Calculated properties

| Crystal | Symmetry | Functional | D_calc [g cm⁻³] | Energy relative to competing phases [meV atom⁻¹] | Cohesion energy [eV/atom] | DOS at E_F [per eV per atom] |
|---|---|---|---|---|---|---|
| W2Si | I4/mcm | DFT-r2SCAN | 15.20 | 21 | 7.00 | 0.54 |
| trigonal N10Pb6Zr15 | P-3m1 | DFT-r2SCAN | 8.87 | 46 | 6.17 | 0.37 |